Calculated properties

Calculations on a (100)-oriented silver aluminum sulfide surface (space group Pna2$_{1}$) (16.4 Å thick) with r2SCAN+D4 yield a surface energy of 0.7 J/m².